DFT results

At the r²SCAN+rVV10 level, dicarbonyl(methylcyclopentadienyl)(nitrosyl)molybdenum adsorbed on amorphous SiO₂ with 4.1 OH per 100 Å² of surface (surface cell area 1.45 nm²) (remark: not checked against measurements; one patch of a glass that a learned potential made; the slab has a lower form) shows a molecular adsorption energy (negative if bound) of -1.17 eV.